Simulation summary

DFT-PBEsol run on orthorhombic GaZr3N (Cmcm), +1% [001] uniaxial strain finished: cell volume per atom = 16.8 Å³ per atom
PET-OMat-S (machine-learned potential) run on MgMnRu4Ga2 (P4/mmm), P4/mmm order with 33% unlike pairs finished: relative energy vs. the P4/mmm ordering with 100% heteroatomic pairs = 39.53 meV/atom
DFT-r2SCAN run on rhombohedral PdPtSi2 (R3m) (remark: doubtful: it includes the strain energy of another functional's geometry) finished: energy per atom referenced to the Fm-3m structure = -36.63 meV/atom
DFT-r2SCAN run on orthorhombic Cr2Nb2TaN5 (Imm2), P = 10 GPa finished: density of states within about 0.2 eV of the Fermi energy = 0.391 states/eV per atom, spin polarization near the Fermi level = 0.45 %, highest spin magnetic moment among all atomic sites = 2.497 Bohr magnetons
PET-OMat-S (machine-learned potential) run on tetragonal Pd2USi2 (I4/mmm) finished: bulk modulus K = 136 GPa
DFT-HSE06 run on tetragonal PtGdPO (P4/nmm) (remark: doubtful: it includes the strain energy of another functional's geometry) finished: E_form = -1.95 eV/atom
DFT-r2SCAN run on tetragonal Sn2AlNi9 (I4/mmm), I4/mmm ordering, 67% unlike pairs finished: magnetic moment = 0.11 μ_B/atom
DFT-HSE06 run on tetragonal Co2RhMgC (P4/mmm) finished: calculated bandgap = 0.00 eV
DFT-r2SCAN run on orthorhombic AgCo3Fe (Cmcm) (remark: doubtful: it includes the strain energy of another functional's geometry) finished: E_form = 0.25 eV/atom
PET-OMat-S (machine-learned potential) run on tetragonal GaFeV2N (P4/mmm) (remark: doubtful: the cell is unstable against strain in DFT) finished: bulk modulus K = 187 GPa
sX-LDA run on HfMoNb (P4/nmm) finished: density of states within about 0.2 eV of the Fermi energy = 1.022 states/eV per atom
OFR2 run on hexagonal Zn4La3Si2 (P-62m), fixed Sc3Zn4Si2 cell finished: density of states within about 0.2 eV of the Fermi energy = 0.450 states/eV per atom
SCAN run on tetragonal strontium aluminum tantalate (Sr2AlTaO6) (P4/mmm), P4/mmm (form 2) before relaxation (remark: doubtful: it includes the strain energy of another functional's geometry) finished: total energy with respect to the P4/mmm structure (form 1) = 8.74 meV/atom
DFT-PBEsol run on orthorhombic BiSc5Te4 (Immm) finished: wavenumber of the lowest-lying optical phonon at the Brillouin zone centre (negative if imaginary) = -25.89 cm^-1
DFT-r2SCAN run on tetragonal ScLuSi (I4/mmm) finished: cell volume per atom = 21.7 Å³ per atom
DFT-r2SCAN run on hexagonal ordered Sr2Cu2As0.5P0.5Bi (P-6m2) finished: density ρ = 6.309 g/cc, mean nearest-neighbour distance = 2.801 angstrom, a = 4.435 angstrom, lattice constant c = 17.44 angstrom, average distance from the Cu site to its 3 nearest neighbors = 2.560 angstrom